DFT results

According to LAK, TiRuCu₂ intermetallic in P4/mmm, no. 123 has a density of states within about 0.2 eV of the Fermi energy of 0.240 states/eV per atom and a ⟨vF⟩ of 3.322 10⁵ m/s.
According to HSE12, Rh₅Sn intermetallic in Cmmm, no. 65 has a V/N of 14 Å³ per atom.